DFT results

wurtzite AlN with 8.33% Gd on the cation sublattice, fully relaxed, one Al44Gd4N48 SQS, uniform switching through the layered hexagonal (P6_3/mmc) structure by LDA (remark: the same calculation in r2SCAN+rVV10 missed its lab check; real films switch at far lower fields) => intrinsic coercive field from the maximum slope of the switching path, forward 26.1 MV/cm, E_c (intrinsic, max. path slope, backward) 26.0 MV/cm
a-InGaZnO4 (low density, 5.24 g/cc), Ga atom (bonded to 4 O; 3.80 Å from the defect) at an O vacancy (charge 0; the missing O was bonded to 2 Ga and 1 Zn; nearest metals Zn at 1.5 Å, Ga at 1.5 Å, Ga at 2.6 Å, In at 3.3 Å and In at 3.8 Å) by LAK on r²SCAN geometries (remark: such values missed their lab check; a learned potential made the glass; includes a lasting rearrangement of the glass) => quadrupole interaction constant C_Q of the ⁷¹Ga nucleus 18.4 MHz
reaction Rh(acac)(CO)2* → Rh(CH3C(O)CHC(CH2)O)(CO)2* + H* on Rh(111) precovered with 5.7 NH per nm², 1.57 nm² cell, acac: acetylacetonate by harmonic transition-state theory on r²SCAN+rVV10//rev-vdW-DF2 (remark: the same calculation in rev-vdW-DF2 missed its lab check on clean surfaces' barriers; the barrier may be too high, as the path starts above the reactants' lowest state; the slab's lower magnetic state isn't used; may be too fast, as any rise to the separated fragments isn't counted) => log10 of the rate constant of the forward reaction in s⁻¹ at 200 °C 7.5, log10 of the rate constant of the forward reaction in s⁻¹ at 300 °C 8.2, log10 of the rate constant of the forward reaction in s⁻¹ at 400 °C 8.7, log10(reaction probability per collision from the gas) at 300 °C, site blocking by the layer ignored 0.0
alpha-quartz SiO2 in P3221, F on O's site, charge -1, atom: F with 1 Si at 1.72 Å, part of the defect by r²SCAN => QTAIM atomic charge of F in the ground state -0.89 e
V_O near the SiO2/4H-SiC interface, polar (0001) and (000-1) faces, 3.1 Å into the amorphous SiO2 from interface 1, the Si face, (0001), of 4H-SiC against SiO2, total charge 0, reaction: Si-Si + H2O → Si-OH + H-Si by RPBE + transition-state theory with a kT/h prefactor (remark: one path at one site in one model; a route with other bond changes is lower; more than one step, with one saddle converged; not checked against measurements) => log10(k_f/s⁻¹) with zero-point energy correction at 125 °C -25.1, log10(k_f/s⁻¹) with zero-point energy correction at 400 °C -9.3, log10 of the reverse-reaction rate per second with zero-point vibrational energy correction, 125 °C -33.4, log10 of the reverse-reaction rate per second with zero-point vibrational energy correction, 400 °C -14.3
pair of neutral Ge and Xe atoms in vacuum, collision treated classically, repulsive wall only, lowest state found, as a function of relative translational energy by scalar-relativistic LDA (remark: not checked against measurements) => diffusion cross section at 100 eV 5.01 Å², diffusion cross section at 300 eV 3.07 Å², diffusion cross section at 1000 eV 1.70 Å², diffusion cross section at 3000 eV 0.889 Å²
aqueous YCl2(H2O)-OY(OH)2(H2O) + HF2⁻ reaction (Y–O cleavage, Y2O3 cluster model), explicit solvation by 3 further H2O, 1 mol dm⁻³ etchant, mechanism in which the metal first coordinates the new ligand by ωB97M-V/SMD//B3LYP-D4 (remark: this method missed its lab check; includes the metal's uptake of water; the metal may hold too few waters; forms with a further bridge, which can be much lower, were left out) => ΔG(separated reactants → reactant complex) at 25 °C -108.0 kJ mol⁻¹, free energy of the Y–F bond-forming transition state TS1 relative to the isolated reactants at 25 °C -93.0 kJ mol⁻¹, Gibbs free energy of the first intermediate (bond intact, new non-water ligand on the metal) relative to the separated reactants at 25 °C -147.8 kJ mol⁻¹, Gibbs free energy of TS2 (Y–F bond formation) relative to the separated reactants at 25 °C -109.2 kJ mol⁻¹, Gibbs energy of the 2nd intermediate with respect to the infinitely separated reactants at 25 °C (bond retained, new group other than water coordinated to the metal) -172.8 kJ mol⁻¹, ΔG‡ of TS3 (step with 2 H transfers) with respect to the separated reactants at 25 °C -133.3 kJ mol⁻¹
process e⁻ + TiF(NH2) → TiF⁻ + NH2 (DEA, gas phase) by r²SCAN-D4//ωB97X-D3(BJ) (remark: not checked against measurements) => 0 K thermochemical limit for the reaction 3.22 eV
4H-silicon carbide, nearest-neighbor F_i–B_C pair, 4H polytype, charge +1, spin 1/2, on the quasi-cubic site of C, about Cs symmetry, nucleus: B with 1 F at 1.43 Å and 3 Si at 1.92 to 2.08 Å, part of the defect and with the most spin by r²SCAN on HSE06 geometries (remark: in a test radical the isotropic part was over 25% off the all-electron value) => isotropic ¹¹B hyperfine coupling constant 40.3 MHz, dipolar hyperfine coupling T of ¹¹B (A∥ = a_iso + 2T) 29.1 MHz
m-HfO2 (001) slab in vacuum (P21/c, 6 cation layers), clean slab by one-shot HSE06 on r²SCAN+rVV10 orbitals and geometries (remark: not checked against measurements; the k-mesh can miss a band edge) => bulk-referenced electron affinity (average of the two surfaces) 2.76 eV
amorphous Al2O3 with 7.2 OH per nm², F atom (bonded to Hf, and to Al of the surface) of intact adsorbed HfF4, coverage 0.90 per nm² by r²SCAN ΔSCF on r²SCAN+rVV10 geometries (remark: not checked against measurements; one small patch, and a learned potential made the glass; the surface is metastable, as it has a lower form; a bond of the surface opens) => ΔBE(F 1s) vs. F bonded to Hf in HfF4(g) -2.34 eV, initial-state F 1s chemical shift referenced to Hf-bonded F in the free HfF4 molecule -1.52 eV, F 1s final-state shift (screening part only) vs. Hf-bonded F in HfF4(g) -0.82 eV
P at the Σ11 (113)[1-10] symmetric tilt grain boundary in fcc Ir, solute coverage 1.17 atoms/nm² by GGA-PBEsol (remark: the same calculation in r2SCAN missed its lab check) => min. E_seg, E(most stable segregation site) − E(most stable site in bulk Ir) -0.98 eV